Q: What does GGA-PBEsol give for NbN (P63mc)?
A: The density of states within about 0.2 eV of the Fermi energy is 0.294 states/eV per atom, the average Fermi velocity is 3.333 10⁵ m/s and the energy relative to the rock-salt phase is 282.6 meV atom⁻¹.